shorted parallel-plate capacitor made of (0001)-oriented WZ Al0.67Sc0.33N and (111)-oriented, titanium-terminated TiN electrodes, 8 cation planes thick, ordered alloy with zigzag chains of the rarer cation, rock-salt TiN strained to fit the film, single domain, with 1/3 F added for each outermost cation at its top interface, polarized toward the top interface; LDA on r²SCAN+rVV10 geometries (remark: not checked against measurements; the electrode is strained by up to 5.6%); n-type Schottky barrier shift at the top interface with respect to the stoichiometric case: -0.50 eV
a shorted capacitor of polar (Pca21) Hf0.5Zr0.5O2 (001) between W(110) electrodes, 8 cation planes thick, ordered alloy, bcc W strained to fit the film, single domain, polarization counted from cubic fluorite, with Si in place of all the outermost cations at its top interface, polarized away from the top interface; r²SCAN+rVV10 (remark: not checked against measurements; an interface reacted); n-type Schottky barrier shift at the top interface with respect to the stoichiometric case: 0.31 eV
ferroelectric Pca2_1 Hf0.5Zr0.5O2(001) film sandwiched between Ta-terminated TaN(111) electrodes under short-circuit conditions, abrupt-interface monodomain model, ordered alloy 8 cation planes thick, TaN (rock salt) epitaxially strained to the film, P vs. cubic fluorite, added N coverage of 1/2 per outermost cation at the upper interface, P toward the upper interface; r²SCAN+rVV10 (remark: not checked against measurements; an electrode reconstructed; the film became distorted at an interface; an electrode reconstructed in the reference capacitor); n-type Schottky barrier shift at the top interface with respect to the stoichiometric case: -0.87 eV
ferroelectric Pca2_1 Hf0.5Zr0.5O2(001) film sandwiched between N-terminated TiN(111) electrodes under short-circuit conditions, 8 cation planes thick, ordered alloy, rock-salt TiN strained to fit the film, abrupt single-domain model, polarization counted from cubic fluorite, with 1 O added for each outermost cation at its top interface, polarized away from the top interface; LDA on r²SCAN+rVV10 geometries (remark: not checked against measurements; an electrode reconstructed; sensitive to spin; an electrode reconstructed in the reference capacitor); n-type Schottky barrier shift at the top interface with respect to the stoichiometric case: 0.96 eV
short-circuited Mo(110)/Hf0.5Zr0.5O2(001)/Mo(110) capacitor with a polar Pca2_1 film, 8 cation planes thick, ordered alloy, bcc Mo strained to fit the film, abrupt single-domain model, polarization counted from cubic fluorite, with Sr in place of all the outermost cations and 1 O removed for each outermost cation at its top interface, polarized away from the top interface; PBEsol on r²SCAN+rVV10 geometries (remark: not checked against measurements); n-type Schottky barrier shift at the top interface with respect to the stoichiometric case: 0.65 eV